Computed values

| Compound | Space group | System | Method | Remark | Result |
|---|---|---|---|---|---|
| PtMgSr | Pnma | - | DFT-r2SCAN | - | r.m.s. amplitude of vibration of strontium parallel to the a axis at 298 K 0.099 Å; b-axis RMS displacement of Sr at 298 K 0.102 Å; root-mean-square displacement of strontium along the c axis at 298 K 0.101 Å; r.m.s. amplitude of vibration of magnesium parallel to the a axis at 298 K 0.103 Å; b-axis RMS displacement of Mg at 298 K 0.104 Å; root-mean-square displacement of magnesium along the c axis at 298 K 0.110 Å |
| Rb2MnS2 | Ibam | - | r2SCAN+rVV10 | - | magnetic moment per atom 0.00 μ_B/atom |
| TlIO3 | R3m | - | DFT-r2SCAN | signs depend on the cell's orientation | piezoelectric stress constant (e15) 1.18 C m⁻²; piezoelectric stress constant (e22) 0.39 C m⁻²; piezoelectric stress constant (e31) 0.59 C m⁻²; piezoelectric stress constant (e33) 1.54 C m⁻² |
| CoBaOS | Cmcm | - | DFT-r2SCAN | - | magnetic moment per atom 0.00 μ_B/atom |
| BaCaAgBi | F-43m | - | r2SCAN+rVV10 | - | V/N 32.0 Å3/atom |
| BaGeV2O8 | C2/m | - | DFT-r2SCAN | - | E above hull 0.0 meV atom⁻¹; cohesive energy 5.76 eV per atom; volumetric mass density 4.15 g cm⁻³ |
| VO(SeO3) | P21/c | - | r2SCAN+U | - | vibrational contribution to the free energy at 50 K 73 meV atom⁻¹; vibrational contribution to the free energy at 100 K 72 meV atom⁻¹; vibrational contribution to the free energy at 200 K 63 meV atom⁻¹; vibrational contribution to the free energy at 298 K 47 meV atom⁻¹; vibrational contribution to the free energy at 600 K -37 meV atom⁻¹; vibrational contribution to the free energy at 1000 K -202 meV atom⁻¹ |
| ScPSe4 | P-1 | electron carriers | HSE06 + SOC | - | thermoelectric power (TEP) at 300 K with doping of 1e+18 per cubic centimetre -527 μV K⁻¹; thermoelectric power (TEP) at 300 K with doping of 1e+19 per cubic centimetre -330 μV K⁻¹; thermoelectric power (TEP) at 300 K with doping of 1e+20 per cubic centimetre -143 μV K⁻¹; thermoelectric power (TEP) at 300 K with doping of 1e+21 per cubic centimetre -27 μV K⁻¹ |